Crystal & Symmetry & Functional & Result \\
\hline
NaFe2S3 & P21/m, no. 11 & r²SCAN & largest local moment 3.08 μB; saturation magnetization 0.00 T; energy gain of the FM state over the most stable alternative spin configuration -514 meV per magnetic atom \\
Li4H2B4O9 & C2, no. 5 & r2SCAN+rVV10 & theoretical VBM–CBM gap 7.4 eV \\
C15b MgCu4Sn & - & r²SCAN & shear modulus 65 GPa; E 164 GPa \\
Ba5O(O2)4 & I4mm & r²SCAN & ΔEf -2.2 eV atom⁻¹ \\